Simulation summary

Mn₆ZnGeC₂ (P4/mmm) was studied in PET-OMat-S (machine-learned potential), where its average volume per atom equals 11.1 Å3/atom. Within DFT-PBEsol, ordered Cd₀.₅Hg₀.₅S (P3m1) is found to have an average volume per atom of 25.2 Å3/atom.